First-principles data

gold (100) surface, bare before adsorption, with 17.8 × 10¹⁴ F atoms/cm² adsorbed, reaction 1/2 F2(g) → F(surface), cell area 1.34 nm²; RPBE//r²SCAN+rVV10 (remark: r2SCAN+rVV10 missed its lab check; a rebuilt layer, which a real surface needn't reach); avg. reaction energy, zero to current coverage: -1.36 eV; average reaction energy from 11.9 per nm² to this coverage: -1.25 eV
one N atom on free-standing monolayer h-BN with a divacancy; HSE06-D3(BJ) on r²SCAN+rVV10 geometries (remark: r2SCAN+rVV10 missed the one such barrier measured; bonds of the sheet break open; the top is no saddle, but the path's highest minimum; changing places with one of the sheet's atoms may be far easier; partly strain, at r2SCAN+rVV10's lattice constant); transition-state energy E<sub>TS</sub> for penetration (isolated-atom reference): -6.77 eV; permeation transition-state energy relative to ½ N<sub>2</sub>: -1.90 eV; energy at the highest point of the path through the sheet, relative to an adatom on the pristine sheet: -6.57 eV
wet-etch step in which aqueous NH<sub>2</sub>O⁻ breaks the SiH-Si bond at a Si(111)-like corner of the H-capped Si10 cage, associative pathway, 3 additional explicit waters, etchant concentration 1 mol/L; r²SCAN-D4/SMD//B3LYP-D4 (remark: this method missed its lab check); G<sub>rel</sub> of the reactant complex (RC) at 25 °C, with the infinitely separated reactants set to zero: 22.6 kJ/mol; free energy of the Si–O bond-forming transition state TS1 relative to the isolated reactants at 25 °C: 32.9 kJ/mol; free energy of intermediate 1 (adduct) at 25 °C with respect to the separated reactants: 10.7 kJ/mol; free energy of intermediate 2, with the bond cleaved and a new group on the centre, relative to the isolated reactants at 25 °C: 58.3 kJ/mol; relative Gibbs energy of the third transition state (hydrogen transfer, 25 °C, separated reactants = 0): 70.0 kJ/mol; Gibbs free energy of the product complex relative to the separated reactants at 25 °C: -13.3 kJ/mol
amorphous Ga-Zn oxide (Ga:Zn = 1:1), O atom (bonded to 2 Ga and 1 Zn; to 2 Ga and 2 Zn without the defect; 3.32 Å from the defect) at interstitial H (charge -1; as H on metal; nearest metals Zn at 1.7 Å, Zn at 1.7 Å, Ga at 3.1 Å, Ga at 3.2 Å and Ga at 3.4 Å); DFT-r2SCAN (remark: not checked against measurements; a learned potential made the glass; usually not the lowest form at this charge; without the cell's charged background, about 0.2 eV higher per unit of positive charge; with the core hole its sign may differ); initial-state O 1s binding energy relative to the average for oxygen in the defect-free film: -0.52 eV; ΔE<sub>B</sub>(O 1s, initial state) with respect to the same site in the defect-free cell: -0.14 eV
the 180° domain wall on (10-10) in R3c LiNbO3, the X wall, at -2% biaxial strain across the polar axis; HSE06 on r²SCAN+rVV10 geometries (remark: not checked against measurements; the cell's two walls differ); barrier to domain-wall propagation by one step, whole wall moving together: 26.7 mJ/m²
one antimony atom incorporated substitutionally on the silicon sublattice of tetragonal MoSi<sub>2</sub> at 4.5 Å below the Mo/Si-terminated (110) surface; RPBE on rescaled rev-vdW-DF2 geometries (remark: the same calculation in rev-vdW-DF2 missed its lab check on pure metals); E<sub>form</sub>(Sb_Si) with respect to SbH<sub>3</sub>(g) − 3/2 H<sub>2</sub>(g) and solid Si: 1.17 eV
antiferrodistortive strontium titanate, substitutional vanadium on the Ti site, charge 0, spin 1/2, about C1 symmetry, nucleus: O with 1 Ti at 1.89 Å, 1 V at 2.02 Å and 2 Sr at 2.69 to 2.70 Å, 2.02 Å from the atom with the most spin; PBEsol on HSE06 geometries (remark: some of the distortion may be the host's own); isotropic ¹⁷O hyperfine constant A<sub>iso</sub>: 0.92 MHz; anisotropic ¹⁷O hyperfine coupling constant b (A∥ = a + 2b): -0.44 MHz; ¹⁷O quadrupolar coupling constant C<sub>Q</sub>: -0.97 MHz; N↑ − N↓ in the atom's Voronoi cell: -0.008 electrons
acetylacetone (enol) adsorbed on Ge(111), with one H on each top Ge atom, undissociated, 0.80 molecules/nm²; r²SCAN+rVV10; total Bader charge summed over the adsorbate atoms, net of nuclear charge: -0.01 e; vacuum level shift upon adsorption: -0.46 eV